DFT results

## strontium copper germanide SrCuGe in P$\bar{6}$m2
r2SCAN meta-GGA results
density of states within about 0.2 eV of the Fermi level: 0.564 states/eV per atom
mean Fermi velocity: 5.137 10⁵ m/s
Drude plasma energy (mean over directions): 4.783 eV
Drude plasma energy (in the basal plane): 5.673 eV
Drude plasma energy (along c): 2.069 eV
resistivity times mean free path, ρλ (mean over directions): 14.96 10⁻¹⁶ Ω m²